{"compound": "CdZn5O6", "space_group": "P3m1", "system": "on the lattice of MgZn5O6", "method": "HSEsol", "computed E_g^dir [eV]": 1.611}